Simulation summary

tetragonal Mg-Ag-Cu compound MgAgCu (P4/nmm), Au-on-Cu substitution (AuCu), on 1 of 8 sublattice sites by DFT-PBEsol → mean distance from the doped site to its 9 nearest neighbours 2.705 Å, change in volume per atom 1.058 %